formula  symmetry  case  theory  result  measured
hexagonal Ti₄AgC₃  P6₃/mmc  B at the C position (site 2 of 2), with 16.7% boron  DFT-r2SCAN  density of states within about 0.4 eV of the Fermi level 0.505 states/eV per atom  -
hexagonal Mg₂Cu₃P  P6₃/mmc  Au at the Mg position, 1/12 substitution  r2SCAN+D3(BJ)  density of states within about 0.4 eV of the Fermi level 0.191 states/eV per atom  -
tetragonal Y₂Ir₄CoSi₃  P4̄m2  Ag at the Ir position (site 1 of 3), 1/16 substitution  DFT-HSE06  density of states within about 0.4 eV of the Fermi level 0.400 states/eV per atom; spin polarisation near the Fermi level 0.70 %; net spin moment of the cell 8.556 μB; largest spin moment on one atom 2.229 μB  -
rhombohedral CuRh₅Al₉  R3  -  SOGGA11  density of states within about 0.4 eV of the Fermi level 0.434 states/eV per atom; energy of mixing from Cu2Al3 and Rh2Al3 in the P-3m1 structure -48.18 meV/atom  -
Ru3GeSi2  P4/mmm  neutral Ru-on-Si antisite, 24-atom cell  optB86b-vdW  density of states within about 0.4 eV of the Fermi level 0.347 states/eV per atom  -
trigonal Hf₅Se₉Te  P3m1  Br at the Se position (site 1 of 9), 1/27 substitution  r2SCAN+D3(BJ)  density of states within about 0.4 eV of the Fermi level 0.215 states/eV per atom  -
hexagonal HfNb₂AlC₂  P6₃/mmc  Cr at the Nb position, with 8.33% chromium  DFT-HSE06  density of states within about 0.4 eV of the Fermi level 0.236 states/eV per atom; spin polarisation near the Fermi level -6.15 %; net spin moment of the cell 3.069 μB; largest spin moment on one atom 2.767 μB  -
tetragonal ScZrBi  I4/mmm  Hf at the Zr position, 1/10 substitution  DFT-PBEsol  density of states within about 0.4 eV of the Fermi level 0.923 states/eV per atom  -
tetragonal RhCu₂Al₃  P4/mmm  -  vdW-DF-cx  density of states within about 0.4 eV of the Fermi level 0.327 states/eV per atom  -
tetragonal CaNiAgGe  P4/nmm  Si at the Ge position, 1/8 substitution  GAM  density of states within about 0.4 eV of the Fermi level 0.605 states/eV per atom  -
orthorhombic Ti₃Pt₂Si₃  Cmcm  Ta at the Ti position (15-fold site), 1/18 substitution  r2SCAN-L  density of states within about 0.4 eV of the Fermi level 0.570 states/eV per atom  -
L12 FePd₃  -  -  DFT-HSE06  density of states within about 0.4 eV of the Fermi level 0.376 states/eV per atom; spin polarisation near the Fermi level -35.33 %; largest spin moment on one atom 3.844 μB  ordered moment 2.73 μB (Cu3Au type, for Fe, 300 K, neutron diffraction and magnetization)
hexagonal Ti₄C₃S  P6₃/mmc  F at the C position (site 2 of 2), with 16.7% fluorine  DFT-PBEsol  density of states within about 0.4 eV of the Fermi level 0.417 states/eV per atom  -
VW4CN4  P3m1  F substituting for N (site 4 of 4), 1 in 16  DFT-PBEsol  density of states within about 0.4 eV of the Fermi level 0.364 states/eV per atom  -
tetragonal LaAu₄Ga₃  P4/mmm  neutral Au-on-Ga antisite (8-fold site), supercell size: 32 atoms  DFT-r2SCAN  density of states within about 0.4 eV of the Fermi level 0.422 states/eV per atom  -
tetragonal Y₂Co₂Ga  P4/mbm  -  DFT (LDA)  density of states within about 0.4 eV of the Fermi level 0.941 states/eV per atom; spin polarisation near the Fermi level -5.83 %; largest spin moment on one atom 0.214 μB  -
MnP-type WP  -  -  OFR2  density of states within about 0.4 eV of the Fermi level 0.462 states/eV per atom  -
rhombohedral Pt₆Ga₈Si  R3̄  -  DFT-HSE06  density of states within about 0.4 eV of the Fermi level 0.175 states/eV per atom  -
rhombohedral Ta₃V₃Rh₂  R32  neutral Ta vacancy, supercell size: 32 atoms  HISS  density of states within about 0.4 eV of the Fermi level 0.516 states/eV per atom  -
CaCo3V4O12  Im-3  Cl substituting for O, 1 in 24  DFT-PBEsol  density of states within about 0.4 eV of the Fermi level 0.728 states/eV per atom; spin polarisation near the Fermi level -9.70 %; net spin moment of the cell 17.08 μB; largest spin moment on one atom 2.264 μB  -
tetragonal Y₃Cu₂Al  P4/mmm  neutral Cu-on-Al antisite, supercell size: 24 atoms  HISS  density of states within about 0.4 eV of the Fermi level 0.498 states/eV per atom  -
triclinic BaAg₁₀Zn₂  P1̄  neutral H interstitial, supercell size: 26 atoms  SG4  density of states within about 0.4 eV of the Fermi level 0.312 states/eV per atom  -
Sc5SeS4  R-3m  -  r2SCAN+SOC  density of states within about 0.4 eV of the Fermi level 0.547 states/eV per atom  -
orthorhombic NbW₂MoS₈  Imm2  Bi at the W position, 1/4 substitution  rev-vdW-DF2  density of states within about 0.4 eV of the Fermi level 0.407 states/eV per atom  -